Calculated properties

Calculations on TiBi₂ScO₆ (space group No. 146) with DFT-PBEsol yield a density of states within about 0.2 eV of the Fermi energy of 0.246 states/eV per atom, a G_Hill of 41.89 GPa, an aggregate Young's modulus Y (VRH) of 113.2 GPa, a C11 of 211.0 GPa, a C12 of 156.2 GPa and a C13 of 82.15 GPa.